DFT results

Task: estimate the r2SCAN+SOC result for a RhPtCu2(11-20) slab in R3m (4.0 Å thick).
Answer: D(E) averaged from about 0.2 eV below to about 0.2 eV above EF 1.134 states/eV per atom